DFT results

amorphous Ta2O5, reaction Ta-O + HBr → Ta-Br + H-O of one molecule with one Ta-O bond, at one 1.93 Å bond picked as typical, with the attacked Ta bonded to 5 O, and the leaving O to 2 Ta at an angle of 135° to the bond, with the molecule beside it, before it reacts / r2SCAN+rVV10 (remark: a learned potential made the glass; other bonds change too) / net charge on the attacked Ta by Bader partitioning 2.90 e / Bader charge on the leaving O atom -1.20 e / net atomic charge of the molecule's Br from Bader analysis -0.12 e / Bader charge on the transferred H atom 0.19 e